Relaxed structures from a DFT study of Ni on Si's site at the Si core of the 90° Shockley partial in SiC (F-43m)

They can include metastable forms and reference structures, such as a clean host or a free molecule. Learned potentials proposed many of the starting structures, and made any amorphous part.

The defect in the dipole's cell (C288NiSi287, charge -1, net moment 1 μB), relaxed in r2SCAN:
576
Lattice="15.0888 -15.1411 0.0158 16.9147 15.1411 -0.0209 0 0 12.3218" pbc="T T T"
Si 17.467 -12.286 0.013
C 12.056 -10.416 0.011
C 17.397 -10.397 0.009
Si 13.839 -9.779 0.01
C 8.443 -7.881 0.018
C 13.824 -7.884 0.008
Si 15.609 -7.254 0.007
Si 10.242 -7.239 0.006
C 15.645 -5.364 0.005
C 20.928 -5.38 0.006
Si 22.701 -4.787 0.023
Si 6.615 -4.68 0.015
Si 12.088 -4.714 0.003
Si 17.432 -4.734 0.003
C 22.754 -2.9 0.024
C 27.848 -2.917 0.008
C 6.553 -2.787 0.012
C 12.19 -2.823 0.002
C 17.537 -2.844 0
Si 2.889 -2.192 0.012
Si 14.023 -2.199 0.003
C 2.632 -0.306 0.03
C 14.272 -0.315 0.004
Si 0.825 0.322 0.004
Si 6.142 0.388 0.019
C 16.267 2.21 -0.002
C 27.269 2.158 0.006
Si 18.07 2.842 -0.006
Si 29.047 2.829 -0.006
Si 12.782 2.874 0
C 12.848 4.747 0.004
C 18.149 4.734 0.001
C 23.548 4.683 0.029
Si 25.351 5.333 0.006
Si 9.342 5.377 -0.007
Si 14.614 5.367 0.002
Si 19.947 5.357 0.005
C 9.341 7.239 -0.002
C 14.631 7.248 0.006
C 19.968 7.256 0.003
Si 11.103 7.847 0.021
Si 16.397 7.885 0
Si 21.759 7.894 0.008
C 11.083 9.714 0.047
C 16.365 9.773 -0.004
C 21.74 9.797 -0.003
Si 12.828 10.353 0.006
Si 18.132 10.411 -0.007
C 18.039 12.3 -0.015
Si 14.474 12.907 -0.017
Si 10.794 0.466 0.102
Si 23.542 2.758 0.066
Si 24.524 -2.324 0.171
C 25.057 -0.5 0.607
Ni 8.748 0.391 1.198
C 26.592 -0.494 1.316
C 13.056 -12.936 1.547
C 14.74 -10.407 1.549
C 20.034 -10.365 1.532
Si 16.51 -9.772 1.548
C 11.131 -7.889 1.549
C 16.492 -7.884 1.546
C 21.777 -7.881 1.538
Si 12.93 -7.253 1.549
Si 18.263 -7.251 1.544
C 12.967 -5.353 1.548
C 18.293 -5.368 1.543
Si 20.067 -4.753 1.545
Si 9.368 -4.66 1.518
Si 14.771 -4.729 1.546
C 20.149 -2.868 1.539
C 14.877 -2.838 1.546
C 9.414 -2.747 1.462
Si 11.308 -2.155 1.528
Si 16.691 -2.205 1.538
C 22.17 -0.381 1.489
C 16.928 -0.318 1.523
Si 13.446 0.333 1.544
Si 18.753 0.311 1.497
Si 30.18 0.311 1.511
C 3.27 2.23 1.533
C 13.624 2.218 1.538
C 18.954 2.2 1.527
C 8.432 2.348 1.507
Si 15.406 2.847 1.538
Si 20.79 2.805 1.533
Si 4.997 2.903 1.519
Si 10.153 2.908 1.546
C 15.487 4.734 1.541
C 20.844 4.71 1.543
C 26.244 4.666 1.54
C 10.219 4.782 1.539
Si 6.704 5.397 1.51
Si 11.977 5.371 1.547
Si 17.267 5.367 1.54
C 17.289 7.259 1.541
Si 13.745 7.869 1.548
Si 19.071 7.893 1.541
C 13.716 9.748 1.549
C 19.045 9.79 1.536
Si 15.465 10.395 1.537
Si 20.829 10.438 1.536
C 15.375 12.281 1.524
Si 17.116 12.931 1.523
C 16.894 14.822 1.517
Si 14.82 -12.296 1.55
Si 11.133 -9.804 1.553
Si 23.547 -7.296 1.55
Si 7.546 -7.227 1.561
C 23.543 -5.445 1.559
C 7.552 -5.3 1.552
Si 25.292 -4.84 1.625
C 3.838 -2.807 1.556
Si 21.924 -2.272 1.553
Si 26.967 -2.33 1.555
Si 5.635 -2.135 1.57
C 11.667 -0.291 1.561
C 5.376 -0.249 1.601
Si 3.511 0.345 1.557
Si 26.27 2.728 1.552
Si 22.652 5.331 1.568
C 11.988 7.24 1.557
C 22.667 7.253 1.55
C 25.265 -2.995 1.715
C 24.383 2.108 1.657
Si 23.919 0.233 1.869
Si 8.618 -2.089 3.042
C 9.134 -0.317 3.047
C 29.282 -0.336 3.01
Si 21.337 0.269 3.018
Si 27.405 0.264 2.963
Si 7.588 2.95 3.018
C 15.719 -12.927 3.088
Si 17.472 -12.288 3.091
C 12.052 -10.424 3.089
C 17.397 -10.402 3.087
Si 13.836 -9.783 3.088
Si 19.154 -9.761 3.081
C 8.443 -7.886 3.098
C 13.825 -7.888 3.086
C 19.132 -7.887 3.083
Si 15.609 -7.256 3.085
Si 20.897 -7.274 3.08
Si 10.238 -7.232 3.087
C 15.646 -5.366 3.084
C 20.904 -5.415 3.085
C 10.259 -5.311 3.078
Si 22.67 -4.846 3.092
Si 12.078 -4.702 3.087
Si 17.431 -4.734 3.082
Si 6.657 -4.632 3.097
C 22.677 -3.019 3.089
C 27.851 -2.903 3.102
C 12.159 -2.804 3.091
C 17.534 -2.847 3.079
C 6.65 -2.674 3.099
Si 2.877 -2.195 3.087
Si 14.012 -2.192 3.086
Si 19.323 -2.223 3.076
C 2.637 -0.305 3.08
C 14.267 -0.308 3.093
C 19.543 -0.334 3.054
Si 0.835 0.323 3.067
Si 16.083 0.323 3.075
Si 10.815 0.354 3.097
C 11.014 2.24 3.075
C 16.274 2.211 3.073
C 21.655 2.157 3.096
C 27.244 2.163 3.065
C 5.824 2.355 3.077
Si 18.077 2.84 3.071
Si 29.035 2.818 3.06
Si 12.773 2.853 3.082
C 12.844 4.736 3.085
C 18.154 4.735 3.077
C 23.544 4.681 3.129
C 7.572 4.815 3.057
Si 25.352 5.329 3.087
Si 9.339 5.393 3.071
Si 14.612 5.362 3.083
Si 19.952 5.359 3.082
C 14.629 7.245 3.086
C 9.339 7.253 3.083
C 19.976 7.264 3.08
Si 11.106 7.844 3.101
Si 16.395 7.883 3.081
Si 21.772 7.908 3.086
C 11.092 9.699 3.129
C 16.362 9.771 3.077
C 21.764 9.828 3.078
Si 12.828 10.357 3.094
Si 18.128 10.409 3.074
C 18.032 12.297 3.064
Si 14.469 12.916 3.056
Si 6.05 0.508 3.212
Si 23.531 2.758 3.185
Si 24.357 -2.348 3.267
C 23.844 -0.513 3.732
Si 8.127 0.508 4.289
C 22.303 -0.501 4.404
C 26.736 -0.38 4.548
C 13.04 -12.94 4.622
Si 14.812 -12.302 4.627
C 14.736 -10.411 4.628
C 20.027 -10.361 4.633
Si 11.151 -9.783 4.631
Si 16.506 -9.775 4.627
C 11.142 -7.878 4.625
C 16.489 -7.887 4.626
C 21.775 -7.873 4.625
Si 18.26 -7.254 4.622
Si 23.546 -7.284 4.637
Si 7.544 -7.231 4.638
Si 12.936 -7.248 4.625
C 12.973 -5.353 4.621
C 18.287 -5.374 4.623
C 23.545 -5.427 4.645
C 7.55 -5.306 4.636
Si 20.06 -4.765 4.622
Si 9.368 -4.668 4.633
Si 14.774 -4.728 4.622
C 20.135 -2.891 4.62
C 3.81 -2.831 4.625
C 9.405 -2.757 4.639
C 14.882 -2.839 4.619
Si 21.906 -2.328 4.611
Si 26.962 -2.273 4.632
Si 16.693 -2.203 4.618
Si 5.582 -2.144 4.627
Si 11.291 -2.142 4.649
C 16.928 -0.317 4.613
Si 3.429 0.335 4.642
Si 13.431 0.338 4.646
Si 18.733 0.316 4.599
Si 30.159 0.309 4.569
C 3.254 2.229 4.624
C 13.637 2.222 4.621
C 18.943 2.205 4.615
C 8.435 2.328 4.569
Si 15.416 2.846 4.616
Si 20.77 2.82 4.62
Si 26.34 2.807 4.638
Si 4.981 2.909 4.62
Si 10.189 2.904 4.602
C 15.492 4.735 4.621
C 20.837 4.72 4.627
C 26.28 4.71 4.623
C 10.213 4.772 4.612
Si 22.645 5.342 4.649
Si 6.697 5.406 4.597
Si 11.979 5.37 4.626
Si 17.271 5.365 4.619
C 11.987 7.238 4.639
C 17.289 7.256 4.62
C 22.664 7.258 4.631
Si 13.747 7.867 4.627
Si 19.069 7.887 4.62
C 13.718 9.742 4.628
C 19.038 9.78 4.614
Si 15.464 10.396 4.616
Si 20.818 10.423 4.615
C 15.373 12.287 4.602
Si 17.115 12.932 4.601
C 16.894 14.824 4.581
Si 25.302 -4.827 4.684
C 25.28 -2.974 4.74
C 5.171 -0.282 4.674
C 11.607 -0.263 4.687
C 24.557 2.142 4.742
Si 24.989 0.259 4.954
C 7.803 -0.288 5.991
Si 21.509 0.26 6.048
Si 8.32 -2.139 6.1
C 19.628 -0.336 6.1
C 29.365 -0.339 6.126
Si 27.571 0.263 6.082
C 21.686 2.159 6.137
C 5.87 2.259 6.149
Si 7.586 2.938 6.106
C 7.574 4.797 6.133
Si 9.341 5.388 6.148
C 18.033 12.298 6.147
Si 14.475 12.907 6.144
C 15.708 -12.927 6.17
Si 17.459 -12.285 6.171
C 12.056 -10.417 6.172
C 17.393 -10.396 6.169
Si 13.839 -9.779 6.171
Si 19.147 -9.74 6.162
C 8.444 -7.884 6.179
C 13.825 -7.884 6.168
C 19.135 -7.865 6.164
Si 15.609 -7.254 6.167
Si 10.244 -7.244 6.167
Si 20.905 -7.25 6.163
C 15.646 -5.363 6.165
C 20.927 -5.376 6.167
C 10.277 -5.339 6.156
Si 22.7 -4.786 6.183
Si 6.603 -4.694 6.173
Si 12.091 -4.715 6.162
Si 17.432 -4.732 6.163
C 22.754 -2.899 6.185
C 27.848 -2.916 6.169
C 6.523 -2.807 6.17
C 12.198 -2.825 6.158
C 17.537 -2.842 6.159
Si 2.879 -2.194 6.172
Si 14.032 -2.196 6.161
Si 19.334 -2.219 6.152
C 2.616 -0.308 6.189
C 14.302 -0.314 6.162
Si 0.816 0.321 6.163
Si 16.09 0.323 6.151
Si 6.045 0.36 6.181
C 16.277 2.212 6.158
C 27.269 2.157 6.167
C 11.074 2.351 6.156
Si 18.075 2.843 6.155
Si 23.542 2.757 6.226
Si 29.047 2.828 6.155
Si 12.822 2.899 6.159
C 18.152 4.734 6.162
C 23.548 4.682 6.19
C 12.867 4.767 6.166
Si 25.352 5.332 6.167
Si 14.627 5.378 6.163
Si 19.948 5.356 6.166
C 9.339 7.245 6.159
C 14.636 7.256 6.167
C 19.966 7.253 6.164
Si 11.103 7.851 6.18
Si 16.4 7.888 6.161
Si 21.756 7.889 6.168
C 11.083 9.716 6.208
C 16.365 9.775 6.157
C 21.732 9.788 6.159
Si 12.829 10.355 6.167
Si 18.13 10.41 6.154
Si 24.524 -2.324 6.331
Si 10.92 0.501 6.277
C 25.057 -0.499 6.768
Si 8.819 0.507 7.308
C 26.593 -0.493 7.477
C 9.415 -2.741 7.613
C 22.169 -0.38 7.65
C 8.448 2.321 7.627
C 13.054 -12.936 7.709
Si 14.818 -12.297 7.712
C 14.739 -10.407 7.711
C 20.027 -10.361 7.691
Si 11.134 -9.806 7.714
Si 16.508 -9.772 7.709
C 11.133 -7.892 7.71
C 16.492 -7.884 7.707
C 21.773 -7.875 7.699
Si 12.932 -7.255 7.709
Si 23.545 -7.293 7.712
Si 7.546 -7.229 7.721
Si 18.262 -7.249 7.706
C 12.97 -5.355 7.708
C 18.292 -5.366 7.704
C 23.543 -5.443 7.72
C 7.553 -5.299 7.71
Si 20.066 -4.751 7.707
Si 9.372 -4.663 7.671
Si 14.773 -4.729 7.706
C 20.148 -2.866 7.7
C 3.826 -2.814 7.718
C 14.881 -2.837 7.707
Si 21.923 -2.271 7.714
Si 26.967 -2.33 7.716
Si 11.339 -2.152 7.682
Si 16.695 -2.203 7.699
Si 5.612 -2.141 7.73
C 11.759 -0.299 7.738
C 16.935 -0.317 7.688
Si 3.479 0.343 7.723
Si 13.498 0.328 7.713
Si 18.757 0.312 7.66
Si 30.18 0.311 7.674
C 3.256 2.23 7.693
C 13.647 2.22 7.702
C 18.957 2.201 7.69
Si 26.27 2.727 7.714
Si 15.421 2.849 7.701
Si 20.791 2.806 7.695
Si 4.978 2.909 7.675
Si 10.197 2.946 7.684
C 15.494 4.737 7.703
C 20.844 4.71 7.704
C 26.244 4.665 7.701
C 10.217 4.798 7.699
Si 22.653 5.33 7.729
Si 6.694 5.408 7.669
Si 11.986 5.38 7.704
Si 17.272 5.368 7.702
C 11.989 7.245 7.718
C 17.29 7.26 7.702
C 22.667 7.252 7.711
Si 13.747 7.872 7.708
Si 19.071 7.892 7.702
C 13.715 9.75 7.71
C 19.042 9.787 7.698
Si 15.465 10.396 7.698
Si 20.824 10.433 7.697
C 15.374 12.281 7.686
Si 17.115 12.931 7.686
C 16.894 14.822 7.682
Si 25.292 -4.839 7.787
C 5.314 -0.257 7.767
C 24.382 2.108 7.818
C 25.265 -2.994 7.876
Si 23.919 0.233 8.03
C 9.113 -0.28 9.01
Si 27.405 0.264 9.125
C 17.396 -10.401 9.249
Si 13.836 -9.783 9.25
Si 19.152 -9.759 9.244
C 13.825 -7.888 9.248
C 19.131 -7.885 9.244
Si 15.609 -7.256 9.247
Si 20.896 -7.272 9.243
Si 10.24 -7.232 9.246
C 15.646 -5.366 9.246
C 20.903 -5.413 9.246
C 10.262 -5.31 9.232
Si 12.083 -4.705 9.246
Si 17.431 -4.734 9.245
C 17.534 -2.846 9.241
Si 14.023 -2.192 9.248
Si 19.324 -2.222 9.239
Si 8.613 -2.1 9.185
C 19.544 -0.333 9.218
C 29.282 -0.336 9.173
Si 0.833 0.323 9.236
Si 10.866 0.345 9.235
Si 16.096 0.323 9.247
Si 21.338 0.27 9.18
C 11.012 2.237 9.217
C 16.278 2.212 9.241
C 27.245 2.163 9.227
C 5.813 2.364 9.223
Si 18.08 2.841 9.235
Si 29.036 2.818 9.223
Si 12.781 2.853 9.235
Si 7.571 2.956 9.172
C 12.844 4.735 9.243
C 18.156 4.736 9.24
C 7.574 4.811 9.2
Si 25.352 5.329 9.249
Si 9.338 5.399 9.235
Si 14.614 5.362 9.242
Si 19.954 5.36 9.244
C 14.629 7.245 9.246
C 9.338 7.254 9.244
C 19.977 7.265 9.242
Si 16.396 7.883 9.242
Si 21.773 7.909 9.247
C 16.362 9.771 9.238
C 21.766 9.831 9.237
Si 18.128 10.409 9.236
C 18.032 12.298 9.227
Si 14.469 12.916 9.218
C 15.718 -12.927 9.252
Si 17.47 -12.287 9.256
C 12.052 -10.424 9.251
C 8.443 -7.885 9.259
Si 22.67 -4.846 9.254
Si 6.659 -4.631 9.255
C 22.676 -3.018 9.25
C 27.851 -2.903 9.264
C 12.171 -2.808 9.251
C 6.655 -2.667 9.251
Si 2.878 -2.195 9.254
C 2.635 -0.304 9.256
C 14.289 -0.308 9.272
Si 6.019 0.512 9.347
C 21.655 2.158 9.258
Si 23.531 2.759 9.347
C 23.545 4.682 9.291
Si 11.106 7.845 9.264
C 11.092 9.7 9.291
Si 12.828 10.357 9.256
Si 24.357 -2.348 9.429
C 23.844 -0.513 9.893
Si 8.12 0.519 10.33
C 22.303 -0.501 10.565
C 26.735 -0.381 10.709
Si 30.159 0.309 10.733
C 8.423 2.328 10.69
C 16.894 14.824 10.747
C 13.041 -12.939 10.785
Si 14.813 -12.301 10.79
C 14.736 -10.41 10.791
C 20.03 -10.359 10.792
Si 11.151 -9.781 10.792
Si 16.507 -9.775 10.79
C 11.141 -7.875 10.786
C 16.489 -7.887 10.788
C 21.777 -7.877 10.782
Si 18.26 -7.255 10.785
Si 23.547 -7.286 10.801
Si 7.546 -7.227 10.799
Si 12.936 -7.248 10.787
C 12.973 -5.353 10.784
C 18.287 -5.374 10.785
C 23.545 -5.428 10.806
C 7.555 -5.298 10.795
Si 20.061 -4.766 10.785
Si 25.301 -4.828 10.845
Si 9.373 -4.663 10.784
Si 14.774 -4.729 10.785
C 20.135 -2.891 10.782
C 3.825 -2.823 10.786
C 14.883 -2.841 10.785
C 9.425 -2.748 10.773
Si 21.906 -2.328 10.773
Si 26.961 -2.273 10.794
Si 11.296 -2.161 10.805
Si 16.694 -2.204 10.782
Si 5.605 -2.13 10.796
C 5.21 -0.268 10.849
C 11.553 -0.274 10.847
C 16.931 -0.318 10.783
Si 3.452 0.34 10.813
Si 13.416 0.338 10.807
Si 18.735 0.315 10.765
C 3.261 2.231 10.785
C 13.619 2.218 10.783
C 18.943 2.205 10.779
Si 15.408 2.844 10.779
Si 20.771 2.82 10.783
Si 26.34 2.807 10.799
Si 4.988 2.912 10.784
Si 10.171 2.896 10.751
C 15.486 4.733 10.782
C 20.837 4.721 10.789
C 26.28 4.711 10.784
C 10.21 4.765 10.768
Si 22.646 5.343 10.811
Si 6.702 5.399 10.759
Si 11.974 5.364 10.786
Si 17.269 5.364 10.781
C 11.986 7.233 10.799
C 17.289 7.256 10.781
C 22.665 7.261 10.792
Si 13.745 7.864 10.788
Si 19.071 7.889 10.782
C 13.718 9.74 10.789
C 19.042 9.784 10.775
Si 15.464 10.396 10.777
Si 20.825 10.43 10.776
C 15.373 12.286 10.764
Si 17.116 12.932 10.764
C 25.279 -2.974 10.901
C 24.557 2.142 10.903
Si 24.989 0.259 11.115
C 7.929 -0.298 11.971
Si 21.51 0.26 12.21
Si 27.57 0.263 12.243
C 15.715 -12.927 12.332
Si 19.153 -9.743 12.326
C 19.138 -7.868 12.326
Si 20.908 -7.255 12.324
C 10.273 -5.331 12.316
Si 19.335 -2.22 12.314
Si 8.368 -2.109 12.25
C 19.63 -0.337 12.263
C 29.363 -0.34 12.288
Si 16.076 0.321 12.314
C 21.687 2.158 12.299
C 5.882 2.267 12.305
C 11.013 2.304 12.314
Si 7.612 2.911 12.292
C 7.579 4.788 12.287
